Relaxed structures from a DFT study of interstitial N at the Σ3 (111)[1-10] symmetric tilt grain boundary in CsCl-type RuAl

They can include metastable forms and reference structures, such as a clean host or a free molecule. Learned potentials proposed many of the starting structures, and made any amorphous part.

A slab (56 Al, 1 N and 56 Ru atoms, net moment 2.2 μB), relaxed in r2SCAN with the first 20 atoms held:
113
Lattice="8.4373 0 0 4.2186 7.3069 0 0 0 36.33" pbc="T T F"
Al 2.105 2.441 15.773
Al 6.323 2.441 15.773
Al 4.214 6.095 15.773
Al 8.433 6.095 15.773
Ru 2.105 0.006 16.574
Ru 6.323 0.006 16.574
Ru 4.214 3.659 16.574
Ru 8.433 3.659 16.574
Al 4.214 1.224 17.731
Al 8.433 1.224 17.731
Al 6.323 4.877 17.731
Al 10.542 4.877 17.731
Ru 2.105 0.006 18.892
Ru 6.323 0.006 18.892
Ru 4.214 3.659 18.892
Ru 8.433 3.659 18.892
Al 2.105 2.441 19.678
Al 6.323 2.441 19.678
Al 4.214 6.095 19.678
Al 8.433 6.095 19.678
Ru 4.404 5.987 5.619
N 2.967 1.946 6.262
Ru 2.086 0.158 6.439
Ru 4.074 3.603 6.438
Ru 10.761 7.187 6.355
Al 4.461 1.082 7.16
Al 6.333 4.873 7.153
Al 8.363 1.224 7.269
Al 10.507 4.939 7.27
Ru 2.092 2.45 7.949
Ru 6.301 2.48 7.961
Ru 8.39 6.097 7.961
Ru 4.248 6.077 8.066
Al 8.415 3.671 8.858
Al 10.561 7.304 8.924
Al 4.219 3.672 8.98
Al 6.317 7.305 8.98
Ru 4.209 1.228 9.741
Ru 8.448 1.239 9.766
Ru 6.323 4.879 9.761
Ru 10.536 4.857 9.766
Al 6.32 2.441 10.603
Al 8.432 6.1 10.603
Al 2.118 2.435 10.65
Al 4.214 6.095 10.703
Ru 2.112 0.009 11.493
Ru 6.311 0.014 11.473
Ru 4.215 3.652 11.494
Ru 8.434 3.659 11.453
Al 4.215 1.224 12.367
Al 8.429 1.225 12.386
Al 6.328 4.875 12.38
Al 10.54 4.881 12.386
Ru 2.103 2.443 13.246
Ru 6.323 2.442 13.238
Ru 8.432 6.095 13.238
Ru 4.214 6.096 13.251
Al 2.107 0.006 13.985
Al 6.321 0.007 13.974
Al 4.214 3.657 13.985
Al 8.43 3.661 13.965
Ru 4.215 1.224 15.106
Ru 8.432 1.227 15.111
Ru 6.327 4.875 15.11
Ru 10.54 4.877 15.111
Ru 4.214 1.224 20.354
Ru 8.432 1.225 20.355
Ru 6.324 4.878 20.354
Ru 10.541 4.878 20.355
Al 2.104 0.005 21.483
Al 6.323 0.005 21.484
Al 4.214 3.659 21.483
Al 8.432 3.659 21.484
Ru 2.105 2.441 22.214
Ru 6.323 2.442 22.214
Ru 4.214 6.095 22.214
Ru 8.432 6.095 22.214
Al 4.214 1.224 23.081
Al 8.432 1.224 23.08
Al 6.323 4.877 23.08
Al 10.542 4.877 23.08
Ru 2.104 0.006 23.98
Ru 6.323 0.006 23.98
Ru 4.214 3.66 23.98
Ru 8.432 3.659 23.981
Al 2.105 2.441 24.809
Al 6.323 2.441 24.809
Al 4.214 6.095 24.809
Al 8.432 6.095 24.809
Ru 4.214 1.222 25.696
Ru 8.432 1.222 25.696
Ru 6.323 4.876 25.696
Ru 10.542 4.876 25.696
Al 2.105 0.004 26.571
Al 6.323 0.004 26.571
Al 4.214 3.658 26.571
Al 8.433 3.658 26.571
Ru 2.105 2.44 27.387
Ru 6.323 2.44 27.387
Ru 4.214 6.093 27.387
Ru 8.432 6.093 27.387
Al 4.214 1.222 28.251
Al 8.433 1.222 28.25
Al 6.323 4.876 28.251
Al 10.542 4.876 28.25
Ru 2.104 0.004 29.177
Ru 6.323 0.004 29.178
Ru 4.214 3.658 29.177
Ru 8.433 3.658 29.178
Al 2.105 2.438 29.837
Al 6.323 2.438 29.837
Al 4.214 6.092 29.837
Al 8.433 6.092 29.837

A slab (56 Al and 56 Ru atoms, net moment 5.8 μB), relaxed in r2SCAN with the first 20 atoms held:
112
Lattice="8.4373 0 0 4.2186 7.3069 0 0 0 36.33" pbc="T T F"
Al 2.105 2.441 15.773
Al 6.323 2.441 15.773
Al 4.214 6.095 15.773
Al 8.433 6.095 15.773
Ru 2.105 0.006 16.574
Ru 6.323 0.006 16.574
Ru 4.214 3.659 16.574
Ru 8.433 3.659 16.574
Al 4.214 1.224 17.731
Al 8.433 1.224 17.731
Al 6.323 4.877 17.731
Al 10.542 4.877 17.731
Ru 2.105 0.006 18.892
Ru 6.323 0.006 18.892
Ru 4.214 3.659 18.892
Ru 8.433 3.659 18.892
Al 2.105 2.441 19.678
Al 6.323 2.441 19.678
Al 4.214 6.095 19.678
Al 8.433 6.095 19.678
Ru 4.218 6.093 5.651
Ru 4.216 3.715 6.501
Ru 6.278 7.284 6.501
Ru 10.592 7.284 6.501
Al 4.216 1.224 7.17
Al 8.434 1.269 7.2
Al 6.365 4.854 7.2
Al 10.504 4.853 7.2
Ru 2.142 2.421 7.917
Ru 6.29 2.421 7.917
Ru 8.434 6.136 7.916
Ru 4.216 6.095 8.088
Al 8.434 3.66 8.834
Al 2.097 0.001 8.992
Al 6.334 0.001 8.991
Al 4.215 3.671 8.993
Ru 4.215 1.224 9.756
Ru 8.434 1.239 9.761
Ru 6.338 4.87 9.761
Ru 10.53 4.87 9.761
Al 2.113 2.438 10.608
Al 6.317 2.438 10.608
Al 8.434 6.104 10.608
Al 4.215 6.095 10.705
Ru 8.434 3.659 11.436
Ru 2.112 0.01 11.495
Ru 6.318 0.009 11.494
Ru 4.215 3.651 11.495
Al 4.215 1.223 12.369
Al 8.433 1.227 12.384
Al 6.327 4.876 12.384
Al 10.54 4.876 12.384
Ru 2.104 2.442 13.239
Ru 6.325 2.442 13.239
Ru 8.433 6.093 13.239
Ru 4.215 6.095 13.253
Al 2.108 0.007 13.985
Al 6.321 0.007 13.984
Al 4.215 3.656 13.985
Al 8.433 3.659 13.959
Ru 4.214 1.224 15.107
Ru 8.433 1.228 15.112
Ru 6.327 4.876 15.112
Ru 10.539 4.875 15.112
Ru 4.214 1.224 20.355
Ru 8.433 1.224 20.355
Ru 6.324 4.877 20.355
Ru 10.542 4.877 20.355
Al 2.105 0.005 21.483
Al 6.324 0.005 21.483
Al 4.214 3.659 21.483
Al 8.433 3.659 21.485
Ru 2.105 2.441 22.214
Ru 6.323 2.441 22.214
Ru 4.214 6.095 22.214
Ru 8.433 6.095 22.214
Al 4.214 1.224 23.081
Al 8.433 1.224 23.081
Al 6.324 4.877 23.08
Al 10.542 4.877 23.08
Ru 2.105 0.006 23.98
Ru 6.323 0.006 23.98
Ru 4.214 3.659 23.98
Ru 8.433 3.659 23.981
Al 2.105 2.441 24.809
Al 6.323 2.441 24.809
Al 4.214 6.094 24.809
Al 8.433 6.094 24.809
Ru 4.214 1.222 25.696
Ru 8.433 1.222 25.696
Ru 6.324 4.876 25.696
Ru 10.542 4.876 25.696
Al 2.105 0.004 26.571
Al 6.324 0.004 26.571
Al 4.214 3.658 26.571
Al 8.433 3.658 26.572
Ru 2.105 2.439 27.387
Ru 6.323 2.439 27.387
Ru 4.214 6.093 27.387
Ru 8.433 6.093 27.387
Al 4.214 1.222 28.251
Al 8.433 1.222 28.251
Al 6.324 4.876 28.251
Al 10.542 4.876 28.251
Ru 2.105 0.004 29.178
Ru 6.324 0.004 29.178
Ru 4.214 3.658 29.178
Ru 8.433 3.658 29.178
Al 2.105 2.438 29.837
Al 6.323 2.438 29.837
Al 4.214 6.092 29.837
Al 8.433 6.092 29.837

A slab (56 Al and 56 Ru atoms, net moment 9 μB), relaxed in r2SCAN with the first 20 atoms held:
112
Lattice="8.4373 0 0 4.2186 7.3069 0 0 0 36.33" pbc="T T F"
Al 2.105 2.441 15.773
Al 6.323 2.441 15.773
Al 4.214 6.095 15.773
Al 8.433 6.095 15.773
Ru 2.105 0.006 16.574
Ru 6.323 0.006 16.574
Ru 4.214 3.659 16.574
Ru 8.433 3.659 16.574
Al 4.214 1.224 17.731
Al 8.433 1.224 17.731
Al 6.323 4.877 17.731
Al 10.542 4.877 17.731
Ru 2.105 0.006 18.892
Ru 6.323 0.006 18.892
Ru 4.214 3.659 18.892
Ru 8.433 3.659 18.892
Al 2.105 2.441 19.678
Al 6.323 2.441 19.678
Al 4.214 6.095 19.678
Al 8.433 6.095 19.678
Ru 4.047 3.619 6.49
Ru 8.266 3.619 6.49
Ru 6.488 7.273 6.492
Ru 10.707 7.274 6.49
Al 4.371 1.216 7.217
Al 8.587 1.217 7.216
Al 6.165 4.868 7.216
Al 10.384 4.87 7.215
Ru 2.209 2.453 7.918
Ru 6.427 2.453 7.92
Ru 4.109 6.108 7.917
Ru 8.326 6.107 7.918
Al 2.058 0.011 8.977
Al 6.277 0.011 8.977
Al 4.26 3.665 8.976
Al 8.477 3.665 8.976
Ru 4.205 1.226 9.763
Ru 8.424 1.227 9.763
Ru 6.331 4.88 9.763
Ru 10.549 4.88 9.761
Al 2.102 2.443 10.619
Al 6.32 2.443 10.619
Al 4.216 6.097 10.619
Al 8.435 6.097 10.619
Ru 2.103 0.005 11.483
Ru 6.322 0.005 11.483
Ru 4.215 3.659 11.483
Ru 8.434 3.659 11.483
Al 4.215 1.224 12.383
Al 8.433 1.224 12.384
Al 6.322 4.877 12.384
Al 10.541 4.878 12.383
Ru 2.107 2.442 13.242
Ru 6.325 2.442 13.242
Ru 4.212 6.095 13.242
Ru 8.431 6.095 13.242
Al 2.103 0.006 13.98
Al 6.322 0.006 13.98
Al 4.215 3.66 13.98
Al 8.434 3.66 13.98
Ru 4.213 1.224 15.11
Ru 8.432 1.224 15.111
Ru 6.324 4.878 15.111
Ru 10.543 4.878 15.111
Ru 4.214 1.224 20.355
Ru 8.433 1.224 20.355
Ru 6.323 4.877 20.354
Ru 10.542 4.877 20.354
Al 2.105 0.005 21.484
Al 6.323 0.005 21.484
Al 4.214 3.659 21.484
Al 8.433 3.659 21.484
Ru 2.105 2.441 22.214
Ru 6.323 2.441 22.214
Ru 4.214 6.095 22.214
Ru 8.433 6.095 22.214
Al 4.214 1.223 23.08
Al 8.433 1.223 23.08
Al 6.323 4.877 23.08
Al 10.542 4.877 23.08
Ru 2.105 0.006 23.98
Ru 6.323 0.006 23.98
Ru 4.214 3.659 23.98
Ru 8.433 3.659 23.98
Al 2.105 2.441 24.809
Al 6.323 2.441 24.809
Al 4.214 6.094 24.809
Al 8.433 6.094 24.809
Ru 4.214 1.222 25.696
Ru 8.433 1.222 25.696
Ru 6.323 4.876 25.696
Ru 10.542 4.875 25.696
Al 2.105 0.004 26.571
Al 6.324 0.004 26.571
Al 4.214 3.658 26.571
Al 8.433 3.658 26.571
Ru 2.105 2.439 27.387
Ru 6.324 2.439 27.387
Ru 4.214 6.093 27.387
Ru 8.433 6.093 27.387
Al 4.214 1.222 28.251
Al 8.433 1.222 28.251
Al 6.324 4.875 28.251
Al 10.542 4.875 28.251
Ru 2.105 0.004 29.178
Ru 6.324 0.004 29.178
Ru 4.214 3.657 29.178
Ru 8.433 3.657 29.178
Al 2.105 2.438 29.837
Al 6.324 2.438 29.837
Al 4.214 6.091 29.837
Al 8.433 6.091 29.837
